O2Sn in P4_2/nmc by GGA-PBEsol (remark: doubtful) => orientationally averaged effective hole mass (harmonic average) 1.051 m₀